DFT results

bare bixbyite Y2O3(111), reaction YCl3(THF)* + THF(g) → YCl3(THF)2* at a top Y atom (originally bonded to 5 O), 1.94 nm² cell by r2SCAN+rVV10 (remark: not checked against measurements; a state may be metastable) => reaction energy for uptake of the ligand -0.59 eV
Cl-covered monoclinic HfO2(-111), 9.2 Cl atoms/nm², reaction Hf(NH2)2* + Cl* + NH3(g) → Hf(NH2)3* + HCl(g) at a top Hf atom (originally bonded to 4 O and 3 Cl), 1.31 nm² supercell by ωB97M-V//r2SCAN+rVV10 (remark: not checked against measurements; includes the strain of a crowded layer; may include a rearrangement of the surface) => reaction energy for uptake of the ligand 0.27 eV
SnF4(001), reaction Sn(Me2amd)2* + F* + H(Me2amd)(g) → Sn(Me2amd)3* + HF(g) (Me2amd = N,N'-dimethylacetamidinate) at a top Sn atom (originally bonded to 6 F), 1.65 nm² cell by r2SCAN+rVV10 (remark: not checked against measurements; a state may be metastable) => reaction energy for uptake of the ligand 0.38 eV
six-coordinate site of α-AlF3(01-12), reaction Al(CH3COO)* + F* + CH3COOH(g) → Al(CH3COO)2* + HF(g) at a top Al atom (originally bonded to 6 F), 1.92 nm² supercell by RPBE//r2SCAN+rVV10 (remark: not checked against measurements; a state may be metastable) => reaction energy for uptake of the ligand 0.45 eV
LaCl3(10-10), reaction La(C2H5)* + Cl* + C2H6(g) → La(C2H5)2* + HCl(g) at a top La atom (originally bonded to 8 Cl), 1.96 nm² supercell by rev-vdW-DF2//r2SCAN+rVV10 (remark: not checked against measurements) => reaction energy for uptake of the ligand 2.85 eV
HfF4(100), reaction Hf(OiPr)2* + F* + iPrOH(g) → Hf(OiPr)3* + HF(g) at a top Hf atom (originally bonded to 6 F), 1.52 nm² supercell by r2SCAN+rVV10 (remark: not checked against measurements; a state may be metastable) => reaction energy for uptake of the ligand 0.72 eV
fluorinated monoclinic HfO2(-111), with 18.3 F per nm², reaction Hf(N2H4)* + N2H4(g) → Hf(N2H4)2* at a top Hf atom (originally bonded to 6 F; already out on the surface, 6.3 Å from its lattice site), in a rebuilt form of the surface, 1.31 nm² cell by HSE06-D3(BJ)//r2SCAN+rVV10 (remark: not checked against measurements; the surface has many rebuilt forms, and lower ones may exist; the surface is metastable, as it has a lower form) => reaction energy for uptake of the ligand -1.79 eV
SrF2(111), reaction Sr(OCH3)* + F* + CH3OH(g) → Sr(OCH3)2* + HF(g) at a top Sr atom (originally bonded to 7 F), 1.29 nm² supercell by r2SCAN+rVV10 (remark: not checked against measurements) => reaction energy for uptake of the ligand 0.87 eV
(110) face of rutile SnO2 without adsorbates, reaction Sn(OiPr)* + iPrOH(g) → Sn(OiPr)2* + H* (on O) at a top Sn atom (originally bonded to 5 O), 1.29 nm² supercell by ωB97M-V//r2SCAN+rVV10 (remark: not checked against measurements; a state may be metastable; sensitive to the slab's thickness) => reaction energy for uptake of the ligand -0.16 eV
CoF2(110), reaction Co(hfac)* + F* + Hhfac(g) → Co(hfac)2* + HF(g) at a top Co atom (originally bonded to 5 F), 1.25 nm² cell by HSE06-D3(BJ)//r2SCAN+rVV10 (remark: not checked against measurements) => reaction energy for uptake of the ligand 0.49 eV
NiF2(110), reaction Ni(NH3)* + NH3(g) → Ni(NH3)2* at a top Ni atom (originally bonded to 5 F), 1.20 nm² supercell by ωB97M-V//r2SCAN+rVV10 (remark: not checked against measurements) => reaction energy for uptake of the ligand -0.15 eV
GaN(0001) with 0.75 ML F (relative to top-layer Ga), reaction Ga* + F* + HNMe2(g) → Ga(NMe2)* + HF(g) at a top Ga atom (originally bonded to 3 N and 3 F), 1.40 nm² supercell by ωB97M-V//r2SCAN+rVV10 (remark: not checked against measurements; the polar slab has an unscreened field) => reaction energy for uptake of the ligand -0.08 eV
NiCl2(10-14), reaction Ni(NH2)* + Cl* + NH3(g) → Ni(NH2)2* + HCl(g) at a top Ni atom (originally bonded to 5 Cl), 1.44 nm² cell by RPBE//r2SCAN+rVV10 (remark: not checked against measurements; its electronic state is in doubt) => reaction energy for uptake of the ligand 0.79 eV
(111)-oriented bixbyite In2O3 with a clean surface, reaction InCl3* + PMe3(g) → InCl3(PMe3)* at a top In atom (originally bonded to 5 O), 1.78 nm² supercell by rev-vdW-DF2//r2SCAN+rVV10 (remark: not checked against measurements; a state may be metastable; the last uptake includes an O atom's return to its site) => reaction energy for uptake of the ligand -1.18 eV
(111)-oriented bixbyite Sc2O3 with a clean surface, reaction Sc* + CH3COOH(g) → Sc(CH3COO)* + H* (on O) at a top Sc atom (originally bonded to 5 O), 1.67 nm² supercell by RPBE//r2SCAN+rVV10 (remark: not checked against measurements; a state may be metastable) => reaction energy for uptake of the ligand -1.29 eV
δ-ZnCl2(100), reaction Zn(OH)* + Cl* + H2O(g) → Zn(OH)2* + HCl(g) at a top Zn atom (originally bonded to 4 Cl), 1.82 nm² cell by ωB97M-V//r2SCAN+rVV10 (remark: not checked against measurements; a state may be metastable) => reaction energy for uptake of the ligand 0.48 eV
CoCl2(10-14) surface with one added formula unit of CoCl2, reaction Co(PEt3)* + PEt3(g) → Co(PEt3)2* at the added Co atom (originally bonded to 4 Cl), 1.49 nm² supercell by r2SCAN+rVV10 (remark: not checked against measurements; another spin state is close in energy) => reaction energy for uptake of the ligand -1.33 eV
MgCl2(10-14), reaction Mg* + SMe2(g) → Mg(SMe2)* at a top Mg atom (originally bonded to 5 Cl), 1.56 nm² supercell by ωB97M-V//r2SCAN+rVV10 (remark: not checked against measurements) => reaction energy for uptake of the ligand -0.93 eV
adatom on Ni(111), reaction NiCl2* + TMEDA(g) → NiCl2(TMEDA)* (TMEDA = tetramethylethylenediamine) at the added Ni atom (originally bonded to 3 Ni), 1.30 nm² supercell by RPBE//r2SCAN+rVV10 (remark: not checked against measurements; a state may be metastable) => reaction energy for uptake of the ligand 0.45 eV
CdF2(111), reaction Cd* + NH3(g) → Cd(NH3)* at a top Cd atom (originally bonded to 7 F), 1.50 nm² cell by ωB97M-V//r2SCAN+rVV10 (remark: not checked against measurements) => reaction energy for uptake of the ligand -1.02 eV
MnCl2(10-14), reaction Mn* + Cl* + NH3(g) → Mn(NH2)* + HCl(g) at a top Mn atom (originally bonded to 5 Cl), 1.58 nm² supercell by ωB97M-V//r2SCAN+rVV10 (remark: not checked against measurements) => reaction energy for uptake of the ligand 0.97 eV
InF3(01-12), reaction In* + N2H4(g) → In(N2H4)* at a top In atom (originally bonded to 6 F), 1.17 nm² cell by RPBE//r2SCAN+rVV10 (remark: not checked against measurements) => reaction energy for uptake of the ligand -0.92 eV
fivefold site of GaF3(01-12), reaction Ga(OiPr)* + F* + iPrOH(g) → Ga(OiPr)2* + HF(g) at a top Ga atom (originally bonded to 5 F), 2.01 nm² supercell by HSE06-D3(BJ)//r2SCAN+rVV10 (remark: not checked against measurements; a state may be metastable) => reaction energy for uptake of the ligand 0.53 eV
fivefold site of FeF3(01-12), reaction Fe* + F* + Hacac(g) → Fe(acac)* + HF(g) at a top Fe atom (originally bonded to 5 F), 1.33 nm² supercell by r2SCAN+rVV10 (remark: not checked against measurements) => reaction energy for uptake of the ligand -1.06 eV
clean (0001) facet of α-Al2O3, reaction AlCl3(NMe3)* + NMe3(g) → AlCl3(NMe3)2* at a top Al atom (originally bonded to 3 O), 1.37 nm² supercell by r2SCAN+rVV10 (remark: not checked against measurements; a state may be metastable) => reaction energy for uptake of the ligand -0.30 eV
β-phase ZrF4(100) with a single added ZrF4 unit, reaction Zr(NH2)2* + F* + NH3(g) → Zr(NH2)3* + HF(g) at the added Zr atom (originally bonded to 6 F), 1.54 nm² supercell by HSE06-D3(BJ)//r2SCAN+rVV10 (remark: not checked against measurements; a state may be metastable) => reaction energy for uptake of the ligand 0.73 eV
adatom on W(110), reaction W(CO)5* + CO(g) → W(CO)6* at the added W atom (originally bonded to 4 W), 1.77 nm² supercell by r2SCAN+rVV10 (remark: not checked against measurements; a state may be metastable) => reaction energy for uptake of the ligand -0.95 eV
fivefold site of ScF3(100), reaction Sc(CH3COO)2* + F* + CH3COOH(g) → Sc(CH3COO)3* + HF(g) at a top Sc atom (originally bonded to 5 F), 1.62 nm² supercell by RPBE//r2SCAN+rVV10 (remark: not checked against measurements; a state may be metastable; includes a rearrangement of the surface) => reaction energy for uptake of the ligand 1.15 eV